r²SCAN gives Hf3VCN3 (Pmmm) (remark: doubtful) a magnetic moment of 0.3 μB per atom.